First-principles data

Q: What does r2SCAN give for Al6Cu2Pt3Rh in I4mm (remark: doubtful: the cell and its end members may not have kept one structure)?
A: The mixing enthalpy with respect to P4/mmm Rh2CuAl3 and P4/mmm Pt2CuAl3 is 5.341 meV atom⁻¹.